CrMoRu6 (P-6m2), +3% uniaxial strain along [11-20], other dimensions held | PBEsol | calculated band gap E_g: 0.00 eV